{"compound": "PtGa", "space_group": "P213", "method": "MACE-MPA-0 (machine-learned potential)", "atomic volume [Å³ per atom]": 15.2}
{"compound": "MgZrTiO5", "space_group": "Amm2", "method": "DFT (PBEsol)", "atomic volume [Å³ per atom]": 12.4}